Simulation summary

With HSE12s, we obtain for a (101)-oriented NiNbGe₂ surface [P4/nmm] (film thickness 10.1 Å) (remark: doubtful) a work function φ of 4.84 eV.
Calculations on NiPdZn₁₀ [Imm2] with GGA-PBEsol yield a D(E) averaged from about 0.4 eV below to about 0.4 eV above EF of 0.283 states/eV per atom, a maximum zone-centre phonon frequency ω_max of the modelled cell of 236.5 cm^-1 and an enthalpy of mixing ΔH_mix from the P6̄2m end members PdZn₅ and NiZn₅ of 1.468 meV per atom.
With GGA-PBEsol, we obtain for CrMnRu₂ [C2/m] a D(E) averaged from about 0.4 eV below to about 0.4 eV above EF of 1.157 states/eV per atom, a degree of spin polarisation around EF of 60.80 % and a largest local spin magnetic moment μ_spin of 2.991 μ_B.
Calculations on a (112̄0)-oriented LiCrSe₂ surface [P3̄m1] (film thickness 10.9 Å) with GGA-PBEsol yield a γ_surf of 0.87 J/m2.
With GGA-PBEsol, we obtain for a (112̄0)-oriented KGdTe₂ surface [R3̄m] (film thickness 8.9 Å) an ionisation energy of 4.54 eV.
With r²SCAN, we obtain for Pb at the Si position (Pb_{Si}) (next to 4 Hf and 4 Si) in C49 HfSi₂ [Cmcm] (12.5% Pb-doped) an a-axis lattice constant of 3.754 Å, a unit-cell parameter b of 14.79 Å, a c of 3.727 Å, a ⟨dNN⟩ (dopant site, 8-fold coordination) of 2.789 Å and a per-atom volume change ΔV/V0 of 6.504 %.
With GGA-PBEsol, we obtain for NbCrP [P6̄2m] a D(E) averaged from about 0.2 eV below to about 0.2 eV above EF of 0.804 states/eV per atom, a degree of spin polarisation around EF of 10.06 %, a modulus of rigidity (Hill average) of 113.3 GPa, a VRH Young's modulus of 295.5 GPa, a C11 of 400.7 GPa and a C12 of 158.3 GPa.
With HSE06, we obtain for the (11-20) surface of Zr4GaSnC2 [P-6m2] (5.0 Å film) a calculated bandgap of 0.00 eV.
With HSE06, we obtain for a neutral vacant O site (Va_{O}) (site 1 of 5) in Ca₄Bi₆O₁₃ [Amm2] (relative to the pure elements, supercell of 46 atoms) (remark: doubtful: it includes the strain energy of another functional's geometry) an E_form of 1.99 eV.
With HSE06, we obtain for the (11-20) surface of Pb3Sn2S2Se3 [R3m] (8.4 Å film) an average nearest-neighbor distance ⟨dNN⟩ of 2.726 Å, a slab thickness between the outermost nuclei of 6.835 Å and a minimum atomic pair distance r_min of 2.633 Å.
Calculations on a (100)-oriented film of LaBi₃ (~9 Å slab cut parallel to the {110} planes of the tetragonal parent structure) with HSE06 yield a D(E) averaged from about 0.2 eV below to about 0.2 eV above EF of 0.481 states/eV per atom.
Calculations on a (110)-oriented film of GdPdBi (roughly 12 angstroms thick) with HSE06 yield a D(E) averaged from about 0.2 eV below to about 0.2 eV above EF of 0.077 states/eV per atom, a degree of spin polarisation around EF of 46.97 % and a largest local spin magnetic moment μ_spin of 7.057 μ_B.
Calculations on the neutral N self-interstitial (Nᵢ) in Ti₈Al₄C₃N [P2/m] (supercell of 32 atoms) with LDA yield a D(E) averaged from about 0.4 eV below to about 0.4 eV above EF of 0.415 states/eV per atom.
With optB88-vdW, we obtain for Ca₈ZnCd₃Si₄ [Pm3̄m] (remark: doubtful: it includes the strain energy of another functional's geometry) an enthalpy of mixing ΔH_mix from the Fm3̄m end members Ca₂ZnSi and Ca₂CdSi of 0.099 meV per atom.
With optPBE-vdW, we obtain for Na at the Zr position (Na_{Zr}) in Al₄Zr₂C₅ [R3̄m] (substitution level 1/6) a D(E) averaged from about 0.4 eV below to about 0.4 eV above EF of 0.354 states/eV per atom.
With r²SCAN, we obtain for the (010) surface of In2ZrTe3 [C2/m] (12.8 Å film) an electron affinity of 4.35 eV.